Calculated properties

1. AlGaIn2O6 [P-6m2], keeping the Sc2GaAlO6 lattice: GGA-PBEsol mean distance to the closest neighbouring atom 1.924 Å, mean In-site bond distance (CN = 6) 2.146 Å